Calculated properties

The (100) surface of ScMn4P2 in P42/mnm (13.5 Å film) was studied in r²SCAN+rVV10 (remark: doubtful: it includes the strain energy of another functional's geometry), where its specific surface energy equals 2.85 J/m². a (010)-oriented CsRbIn2O2 surface in Cm (7.1 Å film) was studied in optB86b-vdW (remark: doubtful: the cells may differ in a second way, such as a distortion that only some of them made, so their differences needn't come from the stated change), where its calculated band gap equals 1.03 eV. Within PET-MAD-S 1.6+D3(BJ) (machine-learned potential), the (010) surface of NaAuI3 in C2/m (8.1 Å film) is found to have a specific surface energy of 0.19 J/m². The point defect Si_Ga in La2Au4GaGe3 in P-4m2 (1 in 4) was studied in DFT (r2SCAN), where its unit cell dimension a equals 4.458 Å, its cell parameter along the c axis equals 10.51 Å, its average of the 4 shortest interatomic distances from the doping site equals 2.526 Å and its change in average atomic volume equals -0.162 %. The neutral point defect V_Ag (next to 6 Ag, 2 Au and 4 Pt) in PtAuAg2 in Pmm2 (32-atom cell, from the pure elements) was studied in MACE-MPA-0 (machine-learned potential), where its formation enthalpy equals 0.96 eV. Within DFT-PBEsol, the point defect Ge_C (next to 2 Hf and 4 Ti) in Ti3Hf2C2N3 in C2 (1 in 10) is found to have an average DOS within approximately ±0.4 eV of the Fermi level of 0.346 states/eV per atom. Within vdW-DF2, Ti5Pd3 in P4/mmm is found to have an average DOS within approximately ±0.2 eV of the Fermi level of 0.818 states/eV per atom. Within DFT (r2SCAN), Be3Zn3Si5GeAs12 in P1 (remark: doubtful) is found to have a CBM effective mass of 0.60 m_0. Within rev-vdW-DF2, Sn2Se3Te in Cc is found to have a mass density of 6.033 g/cm^3, an average nearest-neighbor distance of 2.779 Å, a unit cell dimension a of 12.96 Å, a lattice constant b of 7.911 Å, a cell parameter along the c axis of 6.837 Å and a cell angle beta (conventional cell) of 109.0 degrees. Ca5Pb3 in P63/mcm was studied in DFT (r2SCAN), where its formation enthalpy equals -0.68 eV/atom. a (110)-oriented Sc5IrZn4 surface in P4/mmm (9.3 Å film) was studied in DFT (r2SCAN), where its average nearest-neighbor distance equals 2.781 Å, its film thickness measured between the outermost atomic centers equals 7.138 Å and its minimum interatomic distance equals 2.626 Å. Within DFT (r2SCAN), the point defect C_B (6-fold site) in ZrIr3B4 in P6_3/m (1 in 16) is found to have a unit cell dimension a of 7.583 Å, a cell parameter along the c axis of 3.536 Å, an average of the 6 shortest interatomic distances from the doping site of 2.204 Å and a change in average atomic volume of 0.079 %. Within hybrid DFT (HSE06), Hf3Zr4Sc5Co2Bi4 in Amm2 is found to have a calculated band gap of 0.00 eV. HfZrO4 in I4_1md was studied in PBE0-1/3, where its calculated largest eigenvalue gap in the neighborhood of the Fermi level equals 7.525 eV and its calculated HOMO-LUMO gap equals 7.525 eV. Within PET-OMat-S (machine-learned potential), Ni substituting for Fe (16-fold site) in HfFe5 in F-43m (1 in 20) is found to have a substitution energy E_sub of -0.12 eV. The neutral point defect V_La in LaYP2 in P4/mmm (32-atom cell, from the pure elements) was studied in r²SCAN+SOC, where its formation enthalpy equals 7.63 eV. The neutral point defect O_i in La4YLuO9 in Cm (30-atom cell, from the pure elements) was studied in DFT (r2SCAN), where its formation enthalpy equals 0.80 eV. Within hybrid DFT (HSE06), the neutral point defect V_La in LaYAgAl in F-43m (32-atom cell) is found to have an average DOS within approximately ±0.4 eV of the Fermi level of 0.590 states/eV per atom. Within r²SCAN+D3(BJ), Hf4AuSnN2 in P-6m2 is found to have an average DOS within approximately ±0.4 eV of the Fermi level of 0.330 states/eV per atom. Within EAM (force field), a (100)-oriented Ta6WMo surface in I4/mmm (4.6 Å film) is found to have a specific surface energy of 2.04 J/m². Within hybrid DFT (HSE06), the neutral point defect V_Sc in a sheet of ScBiTe3 (35-atom cell, from the pure elements) is found to have a formation enthalpy of 5.71 eV. Rb2Se5 in C2/m was studied in DFT-PBEsol, where its polycrystalline shear wave velocity equals 1.526 km/s and its Debye temperature derived from elastic moduli equals 162.8 K. The point defect Si_P (next to 1 Al and 3 Ga) in Ga6AlP2As5 in Cm (1 in 6) was studied in DFT (r2SCAN), where its unit cell dimension a equals 17.31 Å, its lattice constant b equals 3.970 Å, its cell parameter along the c axis equals 9.721 Å, its average of the 4 shortest interatomic distances from the doping site equals 2.392 Å and its change in average atomic volume equals 0.469 %. Within DFT (r2SCAN), the point defect Pb_In (5-fold site) in BaIrPdIn2 in Cmme (1 in 12) is found to have a substitution energy E_sub of 0.28 eV.